Calculated properties

Task: estimate the DFT-r2SCAN result for an additional rhodium atom in the amorphous Ta50C25N25 matrix (relaxed from the largest voids, mean over sites) (remark: a learned potential made the glass).
Answer: Rh Bader charge at the local minimum -0.45 e, QTAIM atomic volume of Rh at the equilibrium position 15.7 Å^3, magnetic moment of Rh at rest 0.0 Bohr magnetons and shortest Rh–X distance (X = any atom), relaxed geometry 2.10 Å

Q: What does DFT-r2SCAN give for an extra Rh atom in amorphous HfSiO4 (charge +1, mean over cells' lowest sites) (remark: a learned potential made the glass)?
A: The atoms-in-molecules (AIM) charge on Rh is 0.73 e and the M_tot is 2 Bohr magnetons.

Task: estimate the r²SCAN+rVV10 result for single Rh atom on freestanding pristine monolayer HfS2 in the 1T phase (where it lands).
Answer: atoms-in-molecules (AIM) charge on Rh 0.06 e, Hirshfeld magnetic moment of Rh 0.67 Bohr magnetons, M_tot 1 Bohr magnetons, nearest-neighbour Rh–S distance 2.30 Å and nearest-neighbour Rh–Hf distance 2.85 Å

Task: estimate the DFT-r2SCAN result for an extra Rh atom in organosilicate glass (SiCOH) with one methyl group to each Si (charge +2, mean over cells' lowest sites) (remark: the glass is a bond-switching model).
Answer: atoms-in-molecules (AIM) charge on Rh 1.10 e and M_tot 1 Bohr magnetons

Q: What does DFT-r2SCAN give for a rhodium atom occupying a nickel lattice site in NiAl (#221)?
A: The partial charge on rhodium from Bader analysis is -2.85 e, the Rh magnetic moment is 0.0 Bohr magnetons, the V_rel is 3.8 Å^3, the shortest Rh-Al interatomic distance is 2.52 Å and the shortest Rh-Ni interatomic distance is 2.86 Å.

Q: What does DFT-r2SCAN give for an extra rhodium atom in fluorosilicate glass (SiOF) with F content of 7% (charge +2, mean over cells' lowest sites) (remark: the glass is a bond-switching model)?
A: The atoms-in-molecules (AIM) charge on Rh is 1.14 e and the M_tot is 1 Bohr magnetons.

Q: What does DFT-r2SCAN give for an extra Rh atom in amorphous HfO2 (charge +1, mean over cells) (remark: a learned potential made the glass)?
A: The atoms-in-molecules charge of Rh in the pre-migration state is 0.53 e, the total magnetic moment in the initial state of migration is 0 Bohr magnetons, the distance from Rh to its nearest atom at the start of migration is 2.02 Å and the initial-state strain energy of the glass matrix for migration is 1.30 eV.

Q: What does r²SCAN+rVV10 give for one Rh atom on free-standing monolayer 1H-MoS2 with one S vacancy in the upper face, at 6% biaxial tension (where it lands from above)?
A: The atoms-in-molecules (AIM) charge on Rh is -0.07 e, the Hirshfeld magnetic moment of Rh is 0.02 Bohr magnetons, the M_tot is 1 Bohr magnetons, the nearest-neighbour Rh–S distance is 2.21 Å and the nearest-neighbour Rh–Mo distance is 2.61 Å.

Task: estimate the DFT-r2SCAN result for Rh_Ag at the ISF on the (111) plane in Ag (#225).
Answer: Q_Bader(Rh), site nearest the fault plane -0.24 e, nearest-neighbour distance of Rh at the site closest to the fault plane 2.869 Å, Bader charge of Rh far from the fault -0.24 e, nearest-neighbor distance of Rh far from the fault 2.864 Å and V_rel (far from the fault) -4.6 Å^3

Task: estimate the DFT-r2SCAN result for an additional rhodium atom in the amorphous TaB2 matrix (relaxed from the largest voids, mean over sites) (remark: a learned potential made the glass).
Answer: Q_B(Rh) at the TS of the lowest-E_a hop -0.53 e, volume of the Bader basin of Rh at the easiest hop's saddle 14.9 Å^3, magnetic moment of Rh at the easiest hop's saddle 0.0 Bohr magnetons and nearest-neighbor distance of Rh at the saddle point of the lowest-barrier hop 2.03 Å

Task: estimate the DFT-r2SCAN result for vacancy-mediated migration of rhodium in Al3Sc (#221) (on Al's site, paired with a vacancy of Al).
Answer: QTAIM (Bader) net atomic charge of Rh at the saddle point -2.74 e, magnetic moment of Rh at the transition state 0.0 Bohr magnetons, relaxation volume ΔV_rel at the transition state 0.8 Å^3, shortest Rh–Al separation in the transition-state geometry 2.41 Å and shortest Rh–Sc separation in the transition-state geometry 2.95 Å

Q: What does r²SCAN on r²SCAN+rVV10 geometries give for a surface Rh atom (bonded to 9 Rh, and to P of the adsorbate; 0.1 Å above the adsorbate-free surface's top heavy atom) beside reacted PH3 (split into HP (on Rh) and 2 × H (on Rh)) on bare Rh(111) (coverage 1.01 per nm²) (remark: other products may be lower)?
A: The Bader charge on Rh in the ground state is -0.11 e and the q_Bader(Rh) with the core hole (hole charge included) is -0.22 e.

Q: What does DFT-r2SCAN give for Rh on Ta's site at the coherent twin boundary on (112) in Ta (Im-3m) (after sliding sideways from the ideal structure)?
A: The Q_Bader(Rh), site nearest the fault plane is -1.43 e, the nearest-neighbour distance of Rh at the site closest to the fault plane is 2.788 Å, the Bader charge of Rh far from the fault is -1.48 e, the nearest-neighbor distance of Rh far from the fault is 2.821 Å and the V_rel (far from the fault) is -5.4 Å^3.

Task: estimate the DFT-r2SCAN result for an additional rhodium atom in the amorphous Ta50Si20N30 matrix (relaxed from the largest voids, mean over sites) (remark: a learned potential made the glass).
Answer: Q_B(Rh) at the TS of the lowest-E_a hop -1.08 e, volume of the Bader basin of Rh at the easiest hop's saddle 19.0 Å^3, magnetic moment of Rh at the easiest hop's saddle 0.0 Bohr magnetons and nearest-neighbor distance of Rh at the saddle point of the lowest-barrier hop 2.20 Å

Task: estimate the DFT-r2SCAN result for an additional rhodium atom in the amorphous SiO2 matrix (charge 0, mean over cells' lowest sites) (remark: a learned potential made the glass).
Answer: atoms-in-molecules (AIM) charge on Rh 0.01 e and M_tot 1 Bohr magnetons

Q: What does DFT-r2SCAN give for a rhodium atom occupying a titanium lattice site in TiSi2 (#70)?
A: The partial charge on rhodium from Bader analysis is -0.77 e, the Rh magnetic moment is 0.0 Bohr magnetons, the V_rel is -4.1 Å^3, the shortest Rh-Si interatomic distance is 2.54 Å and the shortest Rh-Ti interatomic distance is 3.21 Å.